Task: estimate the HISS result for an As vacancy near the interface of Al2O3 on Ga-terminated GaAs(001) (1.7 Å into the GaAs from interface 1, the upper cation-terminated (001) face of GaAs against Al2O3, at a site bonded to 4 Ga) (remark: one site in one model; the defect moves or rebonds away from this site; includes a wider rearrangement of the stack; not converged with the cell's size; the same calculation in HSE06 missed its lab check).
Answer: Et − Ev (-1/-3), GaAs 1.22 eV

Q: What does TASK give for interstitial H near the interface of HfO2 on Ga-terminated GaAs(001) (0.1 Å into the GaAs from interface 2, the lower cation-terminated (001) face of GaAs against HfO2, bonded to 1 O at charge +1, bonded to 1 Ga + 1 Hf at charge -1) (remark: one site in one model; the same calculation in HSE06 missed its lab check)?
A: The Et − Ev (+1/-1), GaAs is 0.89 eV.